vanadium tetrafluoride (VF4) in P2_1/c
functional: optB88-vdW//rev-vdW-DF2
remark: not checked against measurements; has imaginary modes; open d shells are described poorly without a U
energy of formation: -2.98 eV/atom
measured: formation enthalpy = -335.4 kcal/mol, or -2.909 eV/atom (298 K)